DFT results

When LaIr2B2C (I4/mmm) is calculated with r2SCAN, the electronic DOS at the Fermi energy is 0.37 per eV per atom.
When AuPd8Te2 (C2/m) is calculated with r2SCAN, the real part of the dielectric constant at a wavelength of 633 nm is -7.4 and the imaginary dielectric function ε_2(633 nm) is 20.
When InPt2U2 (P4/mbm) is calculated with r2SCAN, the average volume per atom is 22.6 Å^3/atom.
We ran r2SCAN on La5Pd6 (Cmmm) (remark: metallic, and in good metals electrons carry most of the heat) and found that its B/G ratio is 4.25, its speed of sound (longitudinal) is 3.45 km s⁻¹, its S-wave velocity V_S is 1.46 km s⁻¹, its Debye-averaged speed of sound is 1.65 km s⁻¹, its characteristic Debye temperature Θ is 169 K and its minimum lattice thermal conductivity is 0.42 W m⁻¹ K⁻¹.
When Pb2CdBr6 (P-3) is calculated with r2SCAN+rVV10, the mean Bader effective charge Q_B of Pb is 1.21 e, the mean Bader effective charge Q_B of Cd is 1.09 e and the mean Bader effective charge Q_B of Br is -0.58 e.
We ran r2SCAN+U on CoO12Re2Sr4 (R-3m) and found that its unsigned quadrupole coupling constant (QCC) of Re is 181 MHz and its highest zero-field quadrupole resonance frequency of the Re nuclei is 54.3 MHz.
When MnRu4Si2V (R-3m) is calculated with r2SCAN+SOC, the spin magnetization is 0.44 T.
When MnPd3Pt4 (C2/m) is calculated with r2SCAN, the average volume per atom is 15.0 Å^3/atom.